Task: estimate the PET-OMat-S (machine-learned potential) result for ordered CdS0.5Se0.5 (I-42d).
Answer: volume per atom 28.0 A^3/atom

Task: estimate the PET-MAD-S 1.6 (machine-learned potential) result for In2HgZnF10 (P-1).
Answer: volume per atom 14.2 A^3/atom